Simulation summary

compound & symmetry & case & theory & remark & computed energy gap [eV] & experiment \\
\hline
CuGaO₂ (copper gallium oxide) & P6₃/mmc, No. 194 & in the CuAlO₂ lattice & DFT-LDA & - & 1.4 & unstrained CuGaO2 (phase not stated): optical gap 3.6 eV (direct absorption edge, at F and L points) \\
GeBi2Sb2Te7 & P-3m1 & +2% biaxial strain in the (0001) plane & HSE06@PBE & doubtful: the step to a band edge, which was taken from another method's bands, may not hold here & 0.4 & - \\
SiC (silicon carbide) & P6̄m2, No. 187 & - & DFT-LDA & - & 0.5 & SiC (phase not stated): band gap 3.0 eV (indirect, at low temperature) \\
ordered Sc₀.₅Ga₀.₅N & P3m1, No. 156 & in the ScInN₂ lattice & HSE & - & 2.3 & - \\
CdPbO₂ & P4mm, No. 99 & - & DFT-LDA & - & 0.4 & - \\
ordered Ta₁.₅Nb₀.₅C & P2₁/m, No. 11 & - & WC & - & 0.0 & - \\
tetragonal zirconia & - & P = 6 GPa & GW (G0W0@LDA) & - & 5.8 & ZrO2 (tetragonal, P42/nmc) at ambient pressure: band gap 5.8 eV \\
MgAl₂O₄ (magnesium aluminate) & Imma, No. 74 & - & r²SCAN & - & 5.6 & - \\